Crystal; Space group; Case; Functional; Remark; Surface formation energy [J m⁻²]
WMoN(110) surface; I41md; 7.5 Å thick; DFT-PBEsol; -; 3.03
MgHg2(110) surface; I4/mmm; 11.1 Å thick; PET-OMat-S (machine-learned potential); -; 0.25
B1 potassium fluoride(001) surface; -; 8.1 Å thick; TPSS; doubtful: it includes the strain energy of another functional's geometry; 0.15
alpha-molybdenum disilicide(001) surface; -; 7.8 Å thick; DFT-PBEsol; -; 2.58